DFT results

[PBEsol] HfIr6V (space group Fm-3m): atomic volume = 14.4 A^3/atom
[r²SCAN+D3(BJ)] HfMo2O10Sn (space group P-1): calculated Eg^dir = 3.278 eV
[PBEsol] Ag4InGaAl2S8 (space group Amm2): electron band mass = 0.16 m₀
[r²SCAN] Cd2SSe2Zn (space group Cmc21), uniaxially strained by -1.2% along [100]: hole effective mass (harmonic mean over directions) = 0.328 m₀, strain energy = 0.735 meV atom⁻¹, uniaxial stress (tension positive) = -0.693 GPa
[PBEsol] Bi2F8Fe (space group C2/m), biaxially strained by +1.5% in the (001) plane, cell otherwise fixed: net magnetization = 0.36 μB/atom
[CHGNet 0.3.0 (machine-learned potential)] MgNi3O4 (space group Pm-3n) (remark: without LO-TO splitting): highest optical phonon frequency at Γ = 501 cm^-1
[HSE06] MgO7Si2Zr (space group C2): density ρ = 3.732 g/cm3, mean nearest-neighbour distance = 1.703 Å, a = 6.502 Å, lattice constant b = 8.460 Å, unit-cell edge length c = 4.718 Å, lattice parameter β (conventional cell) = 103.4 °
[rMS-RPBEl] FeHfTa4 (space group C2/m): net magnetization = 0.05 μB/atom